Within transition-state theory with Eckart tunneling on r2SCAN-D4//ωB97X-D3(BJ), the gas-phase protolysis PtF6 + (CH3)2NNH2 → Pt(CH3N(CH3)NH)F5 + HF (remark: the same calculation in ωB97M-V missed its lab check on rates; in ωB97M-V at 300 °C it's limited by collisions, so only an upper bound; one step's saddle wasn't found in DFT; needs a change of spin, so may be far slower; overstated, as the saddle lies below the reactants; a path in another spin may be far faster; strong spin-orbit coupling is left out) is found to have a log10 of the rate constant in cm³ molecule⁻¹ s⁻¹ (100 °C, singlet path, high-pressure limit) of -9.5, a log10 of the rate constant in cm³ molecule⁻¹ s⁻¹ (200 °C, singlet path, high-pressure limit) of -9.5, a log10 of the rate constant in cm³ molecule⁻¹ s⁻¹ (300 °C, singlet path, high-pressure limit) of -9.4 and a log10 of the rate constant in cm³ molecule⁻¹ s⁻¹ (400 °C, singlet path, high-pressure limit) of -9.4.
Within transition-state theory with Eckart tunneling on ωB97M-V//ωB97X-D3(BJ), the gas-phase protolysis Ir(EtCp)(CO)2 + CH3OH → Ir(CH3O)(CO)2 + EtCpH (EtCpH: 1-ethylcyclopentadiene) (remark: this method missed its lab check on rates; part of the path wasn't followed, so the barrier may be higher) is found to have a log10 of the rate constant in cm³ molecule⁻¹ s⁻¹ (100 °C, high-pressure limit) of -31.8, a log10 of the rate constant in cm³ molecule⁻¹ s⁻¹ (200 °C, high-pressure limit) of -26.9, a log10 of the rate constant in cm³ molecule⁻¹ s⁻¹ (300 °C, high-pressure limit) of -24.3 and a log10 of the rate constant in cm³ molecule⁻¹ s⁻¹ (400 °C, high-pressure limit) of -22.8.
Within transition-state theory with Eckart tunneling on r2SCAN-D4//ωB97X-D3(BJ), the gas-phase protolysis SiF4 + PH3 → PH2SiF3 + HF (remark: the same calculation in ωB97M-V missed its lab check on rates) is found to have a log10 of the rate constant in cm³ molecule⁻¹ s⁻¹ (100 °C, high-pressure limit) of -43.0, a log10 of the rate constant in cm³ molecule⁻¹ s⁻¹ (200 °C, high-pressure limit) of -36.7, a log10 of the rate constant in cm³ molecule⁻¹ s⁻¹ (300 °C, high-pressure limit) of -32.5 and a log10 of the rate constant in cm³ molecule⁻¹ s⁻¹ (400 °C, high-pressure limit) of -29.5.
the gas-phase protolysis IrCl3 + HCOOH → Ir(HCOO)Cl2 + HCl was studied in transition-state theory with Eckart tunneling on PBE0-D3(BJ)//ωB97X-D3(BJ) (remark: the same calculation in ωB97M-V missed its lab check on rates; overstated, as the saddle lies below the reactants; strong spin-orbit coupling is left out), where its log10 of the rate constant in cm³ molecule⁻¹ s⁻¹ (100 °C, high-pressure limit) equals -14.5, its log10 of the rate constant in cm³ molecule⁻¹ s⁻¹ (200 °C, high-pressure limit) equals -14.5, its log10 of the rate constant in cm³ molecule⁻¹ s⁻¹ (300 °C, high-pressure limit) equals -14.5 and its log10 of the rate constant in cm³ molecule⁻¹ s⁻¹ (400 °C, high-pressure limit) equals -14.4.
Within transition-state theory with Eckart tunneling on ωB97M-V//ωB97X-D3(BJ), the gas-phase protolysis Ti(CH3)Cl3 + HN(CH3)2 → Ti(N(CH3)2)(CH3)Cl2 + HCl (remark: this method missed its lab check on rates) is found to have a log10 of the rate constant in cm³ molecule⁻¹ s⁻¹ (100 °C, high-pressure limit) of -21.7, a log10 of the rate constant in cm³ molecule⁻¹ s⁻¹ (200 °C, high-pressure limit) of -20.1, a log10 of the rate constant in cm³ molecule⁻¹ s⁻¹ (300 °C, high-pressure limit) of -19.0 and a log10 of the rate constant in cm³ molecule⁻¹ s⁻¹ (400 °C, high-pressure limit) of -18.3.
Within transition-state theory with Eckart tunneling on ωB97M-V//ωB97X-D3(BJ), the gas-phase protolysis TiClI3 + HCl → TiCl2I2 + HI (remark: this method missed its lab check on rates) is found to have a log10 of the rate constant in cm³ molecule⁻¹ s⁻¹ (100 °C, high-pressure limit) of -21.3, a log10 of the rate constant in cm³ molecule⁻¹ s⁻¹ (200 °C, high-pressure limit) of -19.4, a log10 of the rate constant in cm³ molecule⁻¹ s⁻¹ (300 °C, high-pressure limit) of -18.1 and a log10 of the rate constant in cm³ molecule⁻¹ s⁻¹ (400 °C, high-pressure limit) of -17.2.
Within transition-state theory with Eckart tunneling on PBE0-D3(BJ)//ωB97X-D3(BJ), the formation of MoH(GeH3)Cl4 from MoCl4 and GeH4 by gas-phase oxidative addition (remark: the same calculation in ωB97M-V missed its lab check on rates; part of the path wasn't followed, so the barrier may be higher; needs a change of spin, so may be far slower; may be far slower at low pressure; a path in another spin may be far faster) is found to have a log10 of the rate constant in cm³ molecule⁻¹ s⁻¹ (100 °C, singlet path, high-pressure limit) of -31.3, a log10 of the rate constant in cm³ molecule⁻¹ s⁻¹ (200 °C, singlet path, high-pressure limit) of -27.5, a log10 of the rate constant in cm³ molecule⁻¹ s⁻¹ (300 °C, singlet path, high-pressure limit) of -25.0 and a log10 of the rate constant in cm³ molecule⁻¹ s⁻¹ (400 °C, singlet path, high-pressure limit) of -23.2.
the gas-phase abstraction Sc(acac)3 + OH → Sc(CH3C(O)CHC(CH2)O)(acac)2 + H2O (acac: acetylacetonate) was studied in transition-state theory with Eckart tunneling on PW6B95-D3(BJ)//ωB97X-D3(BJ) (remark: not checked against measurements; overstated, as the saddle lies below the reactants), where its log10 of the rate constant in cm³ molecule⁻¹ s⁻¹ (100 °C, high-pressure limit) equals -10.9, its log10 of the rate constant in cm³ molecule⁻¹ s⁻¹ (200 °C, high-pressure limit) equals -11.4, its log10 of the rate constant in cm³ molecule⁻¹ s⁻¹ (300 °C, high-pressure limit) equals -11.6 and its log10 of the rate constant in cm³ molecule⁻¹ s⁻¹ (400 °C, high-pressure limit) equals -11.8.